Simulation summary

gas-phase dissociative ionization e⁻ + Y(iPr-fmd) → Y + iPr-fmd⁺ (rearranged) + 2 e⁻, iPr-fmd: N,N'-diisopropylformamidinato by ωB97M-V//ωB97X-D3(BJ) (remark: not checked against measurements; an atom's spin-orbit lowering may be too small) -> thermodynamic threshold energy at 0 K 10.19 eV
Si(100)-(2×1) surface made up of H–Si–Si–OH dimers with all OH groups on one side of the row, band of the bend of OH bonded to Si (mixed with the rock of CH3 bonded to N; one mode per cell) at the reacting site after the step O-H* + Hf(NEtMe)4 → O-Hf(NEtMe)3* + HNEtMe, 1.2 nm² cell by rev-vdW-DF2 (remark: not checked against measurements; the product may have lower forms) -> integrated IR absorption intensity per cell, polarised along the surface normal 16 km/mol
amorphous In-Ga-Zn-O (In:Ga:Zn = 3:2:1), In atom (neighbours O at 2.01, 2.06, 2.11 and 2.15 Å; nearest metal Ga at 3.27 Å; 3.5 Å from the defect) at interstitial H (charge +1; as a hydroxyl; nearest metals Ga at 2.4 Å, Ga at 2.7 Å, In at 2.8 Å, Ga at 3.1 Å and Ga at 3.4 Å) by r²SCAN (remark: such values missed their lab check, which had only other elements; a learned potential made the glass) -> ¹¹⁵In quadrupolar coupling constant C_Q -347 MHz, η_Q 0.46
surface reaction CH2N* → HCN* + H* on the Si-terminated PtSi(011) surface (axes b < a < c) by optB88-vdW//rev-vdW-DF2 (remark: the same calculation in rev-vdW-DF2 missed its lab check) -> activation energy from the adsorbed reactant 1.12 eV
Heusler Ni2TiGa [Fm-3m], r2SCAN structure by HSE06 (remark: the lattice has imaginary phonons at 295 K in one or more functionals) -> product of bulk resistivity and electron mean free path, ρ₀λ, for constant mean free path 10.6 ×10⁻¹⁶ Ω m²
alpha-quartz silica, C_O–F_i, charge +1, C1 symmetry by r²SCAN -> bond length r(F–C) in the defect centre 1.280 angstrom, total spin magnetic moment 0 μ_B
loss of one H atom from adsorbed CNH to the Al/Sc-terminated Al3Sc(111) surface, leaving CN* and H* by RPBE//rev-vdW-DF2 -> activation energy from the adsorbed reactant 0.68 eV
freestanding 1T-HfSe2 monolayer with one Hf vacancy by HSE06 (remark: such sites, shapes and spins missed their lab check) -> total magnetic moment (spin only) in charge state +2 0.0 μ_B, total magnetic moment (spin only) in charge state 0 0.0 μ_B, total magnetic moment (spin only) in charge state -1 1 μ_B, total magnetic moment (spin only) in charge state -2 0.0 μ_B
oxygen vacancy in 10:1:1 amorphous In-Ga-Zn oxide (In:Ga:Zn cation ratio), mean over 9 sites with 4 In around the O site by HSE06 (remark: a learned potential made the glass; not checked against measurements) -> minimum single-hop barrier for vacancy migration, q = +2 0.35 eV
(111) crystal plane of beta-phase PbF2, as a surface, top Pb atom (originally bonded to 7 F), 1.35 nm² cell by r²SCAN+rVV10 -> Bader net atomic charge (NAC) of Pb 1.61 e, d_min(Pb–surface) 2.46 angstrom
bare amorphous HfO2 surface, reaction Hf(NMe2)4 → Hf(NMe2)3* + NMe2* (Hf(NMe2)4 = tetrakis(dimethylamido)hafnium), 1.19 nm² cell by r²SCAN+rVV10 (remark: not checked against measurements; one patch of a glass that a learned potential made; other bonds change too) -> E(adsorbed products) − E(separated reactants), with the surface annealed -4.50 eV
wurtzite AlN(0001) thin-film capacitor with its top and bottom Pt(111) electrodes shorted together, 12 cation planes thick, fcc Pt strained to fit the film, abrupt single-domain model by r²SCAN+rVV10 (remark: not checked against measurements; an electrode reconstructed) -> zero-field OOP polarization of the mid-film geometry (layered-hexagonal ref.) 135.1 μC/cm2, dielectric displacement at the film centre 135.0 μC/cm2, mid-film strain along the film normal, referenced to bulk with identical in-plane lattice constants 0.0 %
O-site F dopant in low-density a-InGaZnO4 (5.24 g/cc), at an O site originally bonded to Ga at 1.81 Å, Ga at 1.86 Å, Zn at 2.00 Å by HSE06 (remark: a learned potential made the glass; not checked against measurements; one site in one model) -> transition level ε(-/+) measured down from the CBM -0.57 eV
Σ21 (4-21)[11-2] symmetric tilt grain boundary in diamond-cubic C by PBEsol (remark: not checked against measurements) -> work of separation, W_sep 6.18 J/m²
CH3CH(CH3)CH3_ads on ruthenium (10-11) by RPBE//rev-vdW-DF2 (remark: the same calculation in rev-vdW-DF2 missed its lab check) -> adsorption energy E_ads (negative = bound) 0.23 eV, formation energy with CH4(g) and H2(g) as reference states 2.60 eV
180°-twisted PtSe2 bilayer shifted halfway from AbC AcB to AbC BaC stacking, at +4% biaxial strain, sites lettered from the bottom, anions in capitals by HSE06-D3(BJ) on r²SCAN+rVV10 geometries (remark: not checked against measurements; sensitive to the layer spacing, which this method didn't relax) -> energy referenced to the AbC AcB stacking order 50.19 meV per unit cell
a free-standing (001) film of 5 cation layers cut from monoclinic (P21/c) Hf0.5Zr0.5O2, Hf and Zr in alternate planes, bare by HSE06 on r²SCAN+rVV10 geometries (remark: not checked against measurements) -> surface energy σ (mean of both faces) 1.54 J/m², relative energy ΔE referenced to monoclinic P21/c bulk 510.1 meV per cation, E(parent bulk) − E(monoclinic P21/c bulk) 0.1 meV per cation, size of the vacuum-level shift from one face to the other 0.06 eV
aqueous conversion of [Pd(NH2OH)(OH)(H2O)2]⁺ (square planar, singlet, ligand bound by 1 amine N, protonated at O on N) to [Pd(NH2O)(H2O)2]⁺ (square planar, singlet, ligand bound by 1 O on N and 1 amine N), balanced by liquid water; ligand, in any protonation state: hydroxylamine by PBE0-D3(BJ)/SMD//B3LYP-D4 with no outer waters (remark: not checked against measurements) -> standard Gibbs free energy change at 25 °C 0.7 kJ mol⁻¹
gaseous RuCl2(CO)2, name: dicarbonyldichlororuthenium by B2GP-PLYP-D3(BJ)//ωB97X-D3(BJ) (remark: not checked against measurements; a ground state's spin is unsure) -> ionization energy (adiabatic) 9.41 eV
clean TiN(100), ordered monolayer of the amine C6H7N (R-NH2 → RNH2*, R = phenyl), 3.74 molecules per nm², 1 per cell by optB88-vdW on rev-vdW-DF2 geometries (remark: this kind of calculation missed its lab check; such changes were mostly too negative; noisy by about 0.05 eV) -> work function difference (coated minus uncoated) -1.02 eV
amorphous In2O3, O atom (bonded to 4 In; 2.84 Å from the defect) at interstitial H (charge -1; as a hydroxyl; nearest metals In at 2.6 Å, In at 2.7 Å, In at 2.8 Å, In at 2.8 Å and In at 3.1 Å) by r²SCAN (remark: not checked against measurements; a learned potential made the glass; it may ionize in a larger cell; metals trap two of the electrons, and in HSE06 such forms are almost never as stable as charge +1; includes a lasting rearrangement of the glass; without the cell's charged background, about 0.2 eV higher per unit of positive charge; with the core hole its sign may differ) -> O 1s binding energy shift in the initial-state approximation, relative to the O mean in the pristine film 0.53 eV, initial-state ΔBE(O 1s) vs. the same atom without the defect 0.29 eV
hafnium nickel phosphide (HfNiP) [#62], r2SCAN structure, axes b < a < c by HSE06 -> mean Fermi velocity v_F 4.16 ×10⁵ m/s
HCN on Si-terminated tetragonal MoSi2(112) by optB88-vdW//rev-vdW-DF2 (remark: the same calculation in rev-vdW-DF2 missed its lab check on binding energies; the surface itself rearranges) -> harmonic Gibbs free energy of adsorption at 10 Pa and 200 °C -0.30 eV, harmonic Gibbs free energy of adsorption at 10 Pa and 300 °C -0.03 eV, harmonic Gibbs free energy of adsorption at 10 Pa and 400 °C 0.23 eV
amorphous In-Ga-Zn-O (In:Ga:Zn = 4:1:1), O atom (bonded to 4 In; 3.33 Å from the defect) at an O vacancy (charge 0; the missing O was bonded to 2 In and 1 Ga; nearest metals In at 1.6 Å, In at 1.8 Å, Ga at 2.8 Å, In at 3.2 Å and In at 3.9 Å) by HSE06 on r²SCAN geometries (remark: such values missed their lab check; a learned potential made the glass; includes a lasting rearrangement of the glass) -> oxygen-17 quadrupolar coupling C_Q 3.02 MHz
the reaction SiFI3* → SiFI2* + I* on Co/Si-terminated CoSi(100) by RPBE//rev-vdW-DF2 (remark: the barrier may be too low, as DFT didn't follow the whole path) -> activation energy from the adsorbed reactant 0.06 eV, E_TS − E(gas-phase reactant) -1.17 eV
gas-phase dissociative ionization e⁻ + W(NtBu)(NMe2)2 → W(NtBu)(NMe2) + NMe2⁺ + 2 e⁻ by ωB97M-V//ωB97X-D3(BJ) (remark: not checked against measurements; a ground state's spin is unsure; the ion is taken intact, though it has a lower isomer) -> thermodynamic threshold energy at 0 K 12.91 eV
Ir(111)-(2×2)-O (θ = 1/4, fcc sites), W atom (in C4O4W; bonded to 4 C, and to O and 2 Ir of the surface) of reacted W(CO)6 (split into C4O4W (on Ir and O) and 2 × CO (on Ir)), coverage 0.98 per nm² by PBEsol ΔSCF on r²SCAN+rVV10 geometries (remark: its lab check passed, but had no case like this; its calibration, in a metal, may not carry over; other products may be lower; less sure for a transition metal in a compound) -> E_B(W 4f7/2) (E_F = 0, calibrated to one experimental line) 31.02 eV
silver cadmium antimonide (AgCdSb) [#216], r2SCAN structure by r²SCAN (remark: without dispersion, so weakly bound layers or chains may lie too far apart) -> mean Fermi velocity v_F 9.15 ×10⁵ m/s
beta-silicon nitride, Pt_Si, charge -3, spin 1/2, about C1 symmetry, nucleus: N with 2 Si at 1.64 to 1.67 Å and 1 Pt at 2.00 Å, 2.0 Å from the atom with the most spin by DD-PBE0 on HSE06 geometries -> isotropic hyperfine parameter A_iso of ¹⁴N 2.75 MHz, ¹⁴N anisotropic hyperfine constant b (A∥ = a + 2b) 1.70 MHz, quadrupolar coupling constant C_Q for nitrogen-14 -1.89 MHz, spin density integrated over the atom's Voronoi cell 0.033 electrons
the gas-phase reaction SiMe3(NC4H8) + H2O → SiMe3(OH) + pyrrolidine, NC4H8: pyrrolidino by r²SCAN-D4//PBE0-D3(BJ) (remark: not checked against measurements; the barrier from the reactants' complex may be much higher) -> H_TS − ΣH(separated reactants) at 298 K, one step 68.4 kJ mol⁻¹
Ta at the coincidence interface of Mo(110) with β-Si3N4(0001), substituting on the most compressed Mo site, one solute atom per 1.05 nm², matched at 15:2 surface cells, rotated by 19.5°, Si3N4 strained by 3.6% and 1.5% by r²SCAN (remark: not checked against measurements; an idealized interface, with no sites tried inside the Si3N4) -> dopant or impurity segregation energy, bulk Mo substitutional site as zero (negative if trapped) -0.42 eV
antipolar orthorhombic (Pbca) ZrO2 with Al on 6.25% of the cation sites and compensating vacancies on 1.56% of the O sites, clamped to the polar phase's (001) plane at -2% biaxial strain, in its own lowest orientation, one quasi-random Zr30Al2O63 cell by r²SCAN+rVV10 -> effective coordination number of Al 4.8, mean bond length at Al sites 1.909 angstrom, effective coordination number of Zr 6.7, mean bond length at Zr sites 2.143 angstrom, effective coordination number of O 3.3, mean bond length at O sites 2.123 angstrom